crystal & case & theory & remark & lower bound for the imaginary wavenumber at the transition state [cm^-1] \\
\hline
amorphous SiO2 with 4.1 OH per nm² & etch step (*O)SiF3 + HBr(g) → *OH + SiBrF3(g) (HBr breaking the last Si-O back bond; once the site has reacted with 2 HF), at the Si that starts bonded to F at 1.56, F at 1.57, F at 1.57 and O at 1.60 Å, whose 1.60 Å bond breaks, 1.45 nm² cell & r2SCAN+rVV10 & one patch of a glass that a learned potential made; one site of one small amorphous model; the surface is metastable, as it has a lower form; so low a frequency is only rough & 129 \\